Computed values

1. ScMnCo2Si2 (201) surface (P21/m): r2SCAN surface energy γ 1.94 J m-2
2. tetragonal Fe3B (I-4): PBEsol (remark: relaxed again into space group I-42m) mean spin polarization of the phonon-limited electrical conductivity 27 %, max. current spin polarization P_max over all directions (e–ph scattering only) 40 %, unsigned mean current spin polarisation with phonon scattering alone 27 %, smallest principal value of the phonon-limited resistivity tensor at room temperature 57.93 μΩ cm
3. Li5Cu3Hf2Ti2O12 (C2), gap: HSE06, wavelength: 589, thickness: 500: an independent-particle absorption spectrum (r²SCAN, shifted to HSE06's gap) theoretical blueshift of the optical absorption onset from the electronic band gap 0.14 eV, optical constant n at 589 nm 2.25, birefringence at 589 nm 0.147
4. Sr2ZnAs2 (Ibam): r²SCAN+rVV10 shear modulus of elasticity 29 GPa, Young's modulus 73 GPa